compound  symmetry  theory  result
BaAu2GeTe2Se2  C2, no. 5  r2SCAN+rVV10  me* (3° from [001]) 0.51 m0; electron mass parallel to the b-axis 0.67 m0; electron effective mass at 3° from the normal to the bc plane 0.90 m0
Lu2(SO4)3  R-3c, no. 167  r2SCAN  effective mass of conduction electrons within the a–b plane 0.58 m0; electron effective mass along [001] 0.59 m0
Cs2LaBiSe4  P2/m  r2SCAN+rVV10  electron mass parallel to the b-axis 0.18 m0; electron effective mass at 19° from [101] 0.60 m0; electron effective mass at 11° from [10−1] 1.5 m0
MgMnP2O7  C2, no. 5  r2SCAN+U  me* at 13° from a 0.52 m0; electron mass parallel to the b-axis 0.57 m0; me* at 13° from the ab-plane normal 0.61 m0
Tl4PbSe3  P4/ncc, no. 130  r2SCAN+rVV10  effective mass of conduction electrons within the a–b plane 0.28 m0; electron effective mass along [001] 0.11 m0
RaTcF6  R-3m, no. 166  r2SCAN  effective mass of conduction electrons within the a–b plane 32 m0
Sr2GaIrO6  P21/c, no. 14  r2SCAN  me* at 9° from the ab-plane normal 2.1 m0; me* at 9° from a 2.8 m0; electron mass parallel to the b-axis 3.1 m0
TlBeCl3  C2/m, no. 12  r2SCAN+rVV10  effective electron mass along a* 0.37 m0; electron mass parallel to the b-axis 0.55 m0; electron effective mass along [001] 1.0 m0